Simulation summary

Calculations on tricarbonyl(trimethylenemethane)ruthenium adsorbed on a full inhibitor layer of pyridine (bound by pyridine → C5H4N* + ½ H2; 4.7 per nm²) on bare Cu(111) (1.48 nm² cell, gas at 10 Pa) with transition-state theory on optB88-vdW//r2SCAN+rVV10 (remark: not checked against measurements; with estimated vibrations) yield a common logarithm of the fraction of sites occupied by the intact molecule at equilibrium at 250 °C, disregarding reactions of -8.6.
Calculations on a single Cu adatom on one pseudomorphic layer of W grown on Ta(110) with r2SCAN+rVV10 (remark: the added element's arrangement is assumed) yield a d(ad–W), shortest, most stable site of 2.50 angstrom, a height above the topmost atom of the clean surface at the most stable adsorption site of 1.77 angstrom, a net Bader charge at the lowest-energy adsorption site of -0.28 e and a size of the adatom's Hirshfeld spin moment at its lowest-energy binding site of 0.00 μ_B.
Calculations on Hᵢ in monoclinic ZrO₂ (No. 14) (at the energy minimum of the migration path) with HSE06 (remark: not checked against measurements) yield an algebraically smallest eigenvalue of Pij, the elastic dipole tensor, in the -1 charge state with EF at the valence-band edge (positive if the crystal expands) of -2.4 eV, an intermediate principal double-force moment of the defect (elastic dipole, positive = expansive), charge -1, Fermi level at the top of the valence band of 2.6 eV and a most positive principal value of the elastic dipole tensor for charge state -1, Fermi level pinned at the VBM (positive for an expansive defect) of 8.3 eV.
Calculations on monolayer HfSe2 on a polar monolayer of CuInP2Se6 (√3×√3 on 1×1 cells, rotated by 30°, the polar layer strained to fit, the polar layer's dipole towards HfSe2, which lies on its side with the Cu) with HSE06 on r2SCAN+rVV10 geometries (remark: not checked against measurements) yield a computed E_gap of 1.3 eV.
Calculations on the reaction Cl* + Ge2H6 → H* + GeH2(GeH3)Cl on Si0.5Ge0.5(100)-(2×1), with one Cl on each dimer atom (1.22 nm² cell) with ωB97M-V//r2SCAN+rVV10 (remark: not checked against measurements; one random arrangement of the alloy) yield a reaction energy from the separated reactants to the adsorbed products of -0.17 eV, a net reaction energy with reactants and products at infinite separation of 0.22 eV and a reaction energy for desorption of the gaseous product of 0.38 eV.
Calculations on the reaction O-H* + HfCl4 → O-HfCl3* + HCl at a full inhibitor layer of ethanol (bound by EtOH + OH* → C2H5O* + H2O; 5.4 per nm²), less one molecule per cell, on a-Al₂O₃ with an OH site density of 7.2 sites/nm² (at a gas pressure of 10 Pa, in a 1.11 nm² simulation cell) with transition-state theory on optB88-vdW//r2SCAN+rVV10 (remark: not checked against measurements; one patch of a glass that a learned potential made; the slab has a lower form; with estimated vibrations) yield a common logarithm of the net per-site reaction rate in s⁻¹ at 150 °C, competition from other reactions ignored of 1.5, a common logarithm of the net per-site reaction rate in s⁻¹ at 250 °C, competition from other reactions ignored of 3.5 and a common logarithm of the net per-site reaction rate in s⁻¹ at 350 °C, competition from other reactions ignored of 3.7.
Calculations on the gas-phase dissociative ionization e⁻ + AlBr3(py) → AlBr3⁺ + pyridine + 2 e⁻ (py: pyridine) with ωB97M-V//ωB97X-D3(BJ) (remark: not checked against measurements) yield a thermochemical threshold Eth(0 K) of 12.14 eV.
With HSE06-D3(BJ)//r2SCAN+rVV10, we obtain for the etch step (*Si)3SiF + H2O(g) → (*Si)3Si(OH) + HF(g) (H2O replacing F) on slab of Si(111) whose top-layer atoms are each capped with one F (simulation cell of 1.15 nm²) (remark: r2SCAN+rVV10 missed its lab check on barriers) an E_act (adsorbed reactants → TS) of 0.94 eV, a transition-state energy minus the sum of the isolated reactant energies of 0.76 eV, a ΔE‡_rev (adsorbed products → TS) of 0.71 eV and an overall activation energy (maximum energy rise from any state to any later state, desorption included) of 0.94 eV.
Calculations on the gas-phase dissociation Hf(NMe2)(OH)2 → Hf(NMe2)(OH) + OH with CCSD(T)//ωB97X-D3(BJ) (remark: not checked against measurements) yield a bond dissociation energy at 0 K of 5.39 eV.
With ωB97X-D3(BJ), we obtain for gaseous MoCl5(NH2)⁻ (doublet, anion of: amidopentachloromolybdenum) a shortest center-to-ligand Mo-Cl distance of 2.330 angstrom, a max. central atom-ligand distance d(Mo-Cl) of 2.402 angstrom, a r(Mo-N) of 1.902 angstrom, a narrowest Cl–Mo–Cl angle of 85 degrees, a θ_max(Cl–Mo–Cl) of 172 degrees and a θ_min(Cl–Mo–N) of 86 degrees.
Calculations on TaCl₅ adsorbed on freestanding monolayer h-BN (intact molecule, surface coverage 0.74 nm^-2) with RPBE-D3//r2SCAN+rVV10 (remark: not checked against measurements) yield a ΔE_ads (negative means binding) of -0.44 eV.
Calculations on hexagonal Ru (No. 194) (under [101̄0] uniaxial tensile stress) with r²SCAN yield a volume strain εV in tension at ε = 1% of 0.5 %, a volume strain εV in tension at ε = 2.5% of 1.4 %, a volume strain εV in tension at ε = 5% of 2.8 %, a volume strain εV in tension at ε = 7.5% of 4.2 %, a volume strain εV in tension at ε = 10% of 5.6 % and a volume strain εV in tension at ε = 12.5% of 7.0 %.
With PBE0-D3(BJ)/SMD//B3LYP-D4, we obtain for the aqueous cleavage of the Si-N bond of Si(OH)3-N(SiH3)2 (a cluster model of silicon nitride) by acid hydrolysis with H3O⁺ (3 further explicit waters, etchant at 1 mol/L, associative path) (remark: this method missed its lab check) a free energy of the pre-reaction complex with respect to the isolated reactants at 25 °C of 23.0 kJ mol⁻¹, a ΔG‡(TS1) vs. separated reactants (Si–O formation, 25 °C) of 74.0 kJ mol⁻¹, a Gibbs energy of the addition intermediate at 25 °C measured from the isolated reactants of 58.6 kJ mol⁻¹, a free energy of the second transition state (Si–N bond breaking and hydrogen transfer) with respect to the isolated reactants at 25 °C of 61.6 kJ mol⁻¹ and a G(product complex) − G(separated reactants) at 25 °C of 1.7 kJ mol⁻¹.
Calculations on the reaction B-O + HF → B-F + H-O of one molecule with one B-O bond in borosilicate glass with four B to 15 Si (modelled as Si30B8O72) (at one 1.36 Å bond picked as typical, with the attacked B bonded to 3 O, and the leaving O to 1 B and 1 Si at an angle of 143° to the bond) with PBE0-D3(BJ) on r2SCAN+rVV10 geometries (remark: barely checked against measurements; the glass is a bond-switching model; probably about 0.2 eV too low, to judge by coupled cluster on molecules) yield an energy of the transition state with respect to the separated reactants (free molecule and glass) of 0.83 eV and an energy barrier relative to the most stable pre-reaction complex at the bond of 1.12 eV.
Calculations on the reaction O-[C3H9Si]* + Hf(NMe2)4 → O-Hf(NMe2)3* + [C3H9Si]NMe2 (Hf(NMe2)4 = tetrakis(dimethylamido)hafnium) at a full inhibitor layer of methoxytrimethylsilane (bound by SiMe3(OMe) + H* → SiC3H9* + CH4O; 2.5 per nm²) on a-HfO₂ with an OH site density of 6.7 sites/nm² (at a gas pressure of 10 Pa, in a 1.19 nm² simulation cell) with transition-state theory on r2SCAN+rVV10 (remark: not checked against measurements; an unconfirmed saddle; one patch of a glass that a learned potential made; other bonds change too; with estimated vibrations) yield a common logarithm of the net per-site reaction rate in s⁻¹ at 150 °C, competition from other reactions ignored of -20.1, a common logarithm of the net per-site reaction rate in s⁻¹ at 250 °C, competition from other reactions ignored of -17.8 and a common logarithm of the net per-site reaction rate in s⁻¹ at 350 °C, competition from other reactions ignored of -16.2.
With ωB97X-D3(BJ), we obtain for gaseous InF(OH)2⁺ (doublet, cation of: fluorodihydroxoindium) a r(In-F) of 1.871 angstrom, a shortest center-to-ligand In-O distance of 1.896 angstrom, a max. central atom-ligand distance d(In-O) of 2.297 angstrom, a θ_min(F–In–O) of 93 degrees, a widest angle at indium between In–F and In–O bonds of 172 degrees and an O–In–O angle of 95 degrees.